| Formula | Symmetry | Case | Theory | Remark | Result |
|---|---|---|---|---|---|
| CrNbSe4 | Cmmm | - | r²SCAN | - | density of states within about 0.2 eV of the Fermi level 0.363 states/eV per atom; spin polarisation near the Fermi level 53.11 %; largest spin moment on one atom 2.860 μB |
| VPt2S6 | - | sheet | PBE | - | density of states within about 0.2 eV of the Fermi level 0.409 states/eV per atom; spin polarisation near the Fermi level 98.67 %; largest spin moment on one atom 1.030 μB |
| cubic SnPdAu₂ | Fm3̄m | - | r²SCAN | - | density of states within about 0.2 eV of the Fermi level 0.429 states/eV per atom; mean Fermi velocity 8.082 10⁵ m/s |
| VSSe | P3m1 | - | LDA | - | density of states within about 0.2 eV of the Fermi level 0.738 states/eV per atom; largest spin moment on one atom 0.000 μB |
| monoclinic CuAu₂Pd₂Co | Pm | -2% biaxial strain in the (001) plane | PBE | - | density of states within about 0.2 eV of the Fermi level 0.859 states/eV per atom; spin polarisation near the Fermi level -56.55 %; largest spin moment on one atom 1.935 μB; energy relative to the unstrained cell 10.78 meV/atom; mean in-plane stress, positive in tension -5.786 GPa |
| Sr2CuO3 | Immm | +1.5% uniaxial strain along [010] | revTPSS | - | density of states within about 0.2 eV of the Fermi level 0.117 states/eV per atom |
| hcp Cu | - | - | PBE | - | density of states within about 0.2 eV of the Fermi level 0.322 states/eV per atom; mean Fermi velocity 10.07 10⁵ m/s |
| rhombohedral SnSb₂Se₂Te₂ | R3̄m | - | LDA | - | density of states within about 0.2 eV of the Fermi level 0.279 states/eV per atom; shear modulus (Hill average) 22.98 GPa; Young's modulus (Hill average) 60.91 GPa; elastic constant C11 83.69 GPa; elastic constant C12 42.41 GPa; elastic constant C13 48.75 GPa |
| trigonal TaWTiC₃ | P3m1 | - | PBE | - | density of states within about 0.2 eV of the Fermi level 0.360 states/eV per atom |
| FeCuBC | Amm2 | - | LDA | not the ground state | density of states within about 0.2 eV of the Fermi level 0.623 states/eV per atom; mean Fermi velocity 2.248 10⁵ m/s; largest spin moment on one atom 0.000 μB |
| trigonal Bi₂Pb₂Ca | P3̄m1 | - | r²SCAN | - | density of states within about 0.2 eV of the Fermi level 0.283 states/eV per atom |
| trigonal PtCo₂Si₆ | P3̄m1 | on the lattice of Co2NiSi6 | PBE | - | density of states within about 0.2 eV of the Fermi level 0.227 states/eV per atom |